First-principles data

formula	symmetry	system	functional	frequency below which phonons contribute 50% of κ$_L$ [cm^-1]	frequency below which phonons contribute 90% of κ$_L$ [cm^-1]
BeCrDy$_3$S$_7$	P6$_3$, hexagonal	at a temperature of 600 K	DFT-r2SCAN	38	157